First-principles data

According to DFT (r2SCAN), Ni5Pd7 (space group C2/m) has a ΔHf of 0.01 eV per atom.
According to r2SCAN+rVV10, Sc₂Se₂S (space group Fddd) has a ΔHf of -2.05 eV per atom.
At the r2SCAN+rVV10 level, ordered SbSiAs₄Te₁.₅Se₁.₅ (space group P1) shows a ΔHf of -0.12 eV per atom.
According to DFT (r2SCAN), Bi₂Sr₄O (space group I4/mmm) has a ΔHf of -1.72 eV per atom.